Simulation summary

monoclinic HfO2 (P21/c), C on O's site next to S on O's site, charge +1, spin 1/2, on the O site with 3 Hf at a mean 2.08 Å and the O site with 3 Hf at a mean 2.08 Å, about C1 symmetry, nucleus: O with 3 Hf at 2.04 to 2.16 Å, 3.93 Å from the atom with the most spin; PBEsol on HSE06 geometries; isotropic ¹⁷O hyperfine coupling a -5.07 MHz; axial ¹⁷O hyperfine coupling b (A∥ = a + 2b) -4.43 MHz; quadrupole coupling eQVzz/h of ¹⁷O 0.68 MHz; net spin on the atom (in its Voronoi cell) 0.029 electrons